First-principles data

KLaCd2O4 (P-3m1)
functional: r2SCAN
crystallographic density D_x: 5.57 g/cc
decomposition energy (negative if stable): 46 meV/atom
atomization energy per atom: 4.30 eV per atom

sodium trichlorostannate (No. 62)
functional: r2SCAN+rVV10
crystallographic density D_x: 3.23 g/cc
decomposition energy (negative if stable): 4 meV/atom
atomization energy per atom: 3.30 eV per atom